Compound	Space group	Theory	Remark	DOS within ~0.4 eV of EF [states/eV per atom]
Ag3 Au1 Zn1	Cm	hybrid DFT (HSE06)	doubtful: the k-mesh, or the interpolation on it, may be too coarse	0.242